At the r2SCAN level, PuK5O6 (C2/m) shows an electron density-of-states effective mass of 17 m₀, a NC (300 K) of 1.8e+21 cm⁻³, a separation between the lowest conduction band and the next one of the same spin of 0.00 eV, a separation between the spin-up and spin-down conduction band minima of 0.16 eV, a hole effective mass of 11 m₀ and a hole density-of-states effective mass of 9.3 m₀.